Calculated properties

With r²SCAN, we obtain for P-4m2 Si3Ge with 7.5×10²⁰ Se atoms/cm³ occupying 2.08% of the Si positions (long-range-ordered alloy, q = 0 dopant with periodic images, nearest neighbors 2 Si and 2 Ge, r2SCAN lattice of the undoped host, site point group mm2) (remark: not checked against measurements; another form is close in energy, and other methods may prefer it) a lattice strain along c if the cell were freed of 0.231 %, a lattice strain perpendicular to c if the cell were freed of 0.098 %, a linear lattice strain per dopant density of 1.89 Å³ and a theoretical change in the band gap from the dopants' lattice strain alone of 0.003 eV.
With r²SCAN, we obtain for Zn2SnO4 (P4122) with substitutional Sb_Zn on 3.12% of Zn sites, 7.7×10²⁰ /cm³ (dopants neutral and periodically repeated, 4-fold coordinated by O, cell held at the undoped r2SCAN lattice, Wyckoff site symmetry 2) (remark: not checked against measurements) a lattice strain along c if the cell were freed of 0.482 %, a lattice strain perpendicular to c if the cell were freed of 0.407 %, a linear lattice strain per dopant density of 5.60 Å³ and a theoretical change in the band gap from the dopants' lattice strain alone of -0.055 eV.
Calculations on InGaZnO4 (R3m) with [Hf_In] = 4.9×10²⁰ cm⁻³ (4% of all In sites) (ordered host with separate Ga and Zn layers, neutral dopant array, undoped-host lattice parameters from r2SCAN, site point group 3m) with r²SCAN (remark: not checked against measurements; another form is close in energy, and other methods may prefer it) yield a lattice strain along c if the cell were freed of 0.083 %, a lattice strain perpendicular to c if the cell were freed of 0.050 %, a linear lattice strain per dopant density of 1.25 Å³ and a theoretical change in the band gap from the dopants' lattice strain alone of -0.008 eV.
With r2SCAN+rVV10, we obtain for γ-InSe (R3m) with 2 % of the In atoms substituted by Zn, i.e. 3.4×10²⁰ Zn per cm³ (bulk layered crystal, periodic array of neutral dopants, site beside 3 Se and 1 In (in its layer's lower half, along z), at the undoped r2SCAN+rVV10 lattice, site symmetry 3m) (remark: not checked against measurements; another form is close in energy, and other methods may prefer it) a lattice strain along c if the cell were freed of -0.822 %, a lattice strain perpendicular to c if the cell were freed of 0.061 %, a linear lattice strain per dopant density of -6.86 Å³ and a theoretical change in the band gap from the dopants' lattice strain alone of -0.054 eV.